DFT results

At the HSE06+D3 level, monoclinic Si2H8N2 in P21/c shows an average distance from the Si site to its 2 nearest neighbors of 1.488 Å. At the HSE06+D3 level, monoclinic Si2H4O2SSe in Pc shows an average distance from the Si site to its 2 nearest neighbors of 1.470 Å. According to r²SCAN, monoclinic Pb2Sr3Ba3SiGe3 in C2 has an average distance from the Si site to its 2 nearest neighbors of 2.582 Å.